DFT results

Calculations on the CuAu (101)–polar orthorhombic hafnia-structured HfO$_{2}$ (110) interface with r2SCAN+rVV10 with HSE06 band edges yield a Φ$_{Bn}$ of 3.09 eV.
With a dielectric-dependent hybrid with spin–orbit coupling, we obtain for the KNbO$_{3}$/K$_{0.5}$Ag$_{0.5}$TaO$_{3}$ heterojunction, (001) orientation, at the in-plane lattice constant of KNbO$_{3}$ a valence band offset ΔE$_{v}$ (positive if lower in the second layer) of -0.063 eV, a computed bandgap of the first layer of 2.889 eV and a computed bandgap of the second layer of 3.576 eV.
With r2SCAN+rVV10, we obtain for a film of ThN (110) [Fm$\bar{3}$m] on BaB$_{2}$O$_{4}$ (11$\bar{2}$0) [R3c] (remark: this method failed a lab check: work of separation) an interface separation energy of 1.02 J m⁻².
With DFT (r2SCAN), we obtain for the a-Ta$_{0.6}$Nb$_{0.4}$O$_{2.5}$–Si$_{3}$Ge interface (remark: a learned potential made the glass; this method failed its lab check) a gate dielectric density of 5.478 g/cm3 and an insulator's high-frequency relative permittivity ε$_{∞}$ of 3.893.
Calculations on the a-Ge$_{0.6}$Mg$_{0.4}$O$_{1.6}$–GaN interface with dielectric-dependent PBE0 (remark: a learned potential made the glass) yield a computed insulator band gap of 6.102 eV.
With r2SCAN+rVV10, we obtain for a film of Zn$_{3}$Mo$_{2}$O$_{9}$ (101) [P2$_{1}$/m] on MgF$_{2}$ (110) [P4$_{2}$/mnm] an interface separation energy of 0.77 J m⁻², a minimum distance across the interface d$_{min}$ of 1.98 Å and a potential step due to the interface dipole of -0.36 eV.
Calculations on a film of BaWO$_{4}$ (101) [I4$_{1}$/a] on TiO$_{2}$ (101) [P4$_{2}$/mnm] with r2SCAN+rVV10 yield an interface separation energy of 0.88 J m⁻², a minimum distance across the interface d$_{min}$ of 1.94 Å and a potential step due to the interface dipole of -2.05 eV.
With DFT (r2SCAN), we obtain for crystalline Ir3Ni on amorphous HfO2 with 2 O/nm² between them (remark: a learned potential made the glass; this method failed its lab check) a gate electrode EWF of 5.142 eV.
With r2SCAN+rVV10, we obtain for Pnma MoO3(100) on I-42d MgSiAs2(001) an interface separation energy of 1.23 J m⁻², a minimum distance across the interface d$_{min}$ of 1.65 Å and a potential step due to the interface dipole of 2.35 eV.
With r2SCAN+rVV10 with HSE06 band edges, we obtain for the Mg (10$\bar{1}$0)/1L-MoSi$_{2}$N$_{4}$ contact (remark: this method failed a lab check: a barrier's change between two contacts, against spectra) a Φ$_{Bn}$ of 0.058 eV and a Φ$_{Bp}$ of 2.319 eV.
With r2SCAN+rVV10, we obtain for P63/mmc Zr2InN(0001) on P63mc CdSe(0001)A a minimum distance across the interface d$_{min}$ of 2.66 Å and a potential step due to the interface dipole of 0.57 eV.
With DFT (r2SCAN), we obtain for a crystalline Hf/a-ZrO$_{2}$ stack, with 2 interfacial O atoms per nm² (remark: a learned potential made the glass) a Φ$_{m}$ of the separated electrode of 4.171 eV and an unrelaxed work of adhesion of 4.476 J m⁻².